First-principles data

Crystal  Symmetry  Case  Theory  Result
PtNiAl3  -  (11-20) film, about 8 Å thick, with Co for the outermost Al  DFT-r2SCAN  work function 4.5 eV
Sn2Si3C5  P3m1  -  SevenNet-0 (machine-learned potential)  elastic constant C44 89.09 GPa
In2AlPAs2  Cm  -  DFT-PBE  formation energy -0.3 eV per atom
Al2 As1 Sb1  Pmc2<sub>1</sub>  -  PET-OMAD-S (machine-learned potential)  transverse speed of sound in a polycrystal 2.745 km/s; elastic Debye temperature 307.8 K